Simulation summary

scandium oxide hydroxide (space group Cmc2$_1$, No. 36) was studied in GW (G0W0 from r2SCAN), where its calculated band gap equals 7.3 eV. Within DFT-PBE, BaRh2Ge2 (space group I4/mmm) is found to have a calculated band gap of 0.0 eV. Within DFT-HSE06, CuTe2I (space group P21/c) is found to have a calculated band gap of 1.5 eV. In the lab, CuTe2I (P21/c) shows an optical gap of 1.2 eV (single crystal, 298 K, spectral reflectance). Within DFT-HSE06, AgNaSe (space group Cmcm, No. 63) is found to have a calculated band gap of 2.2 eV.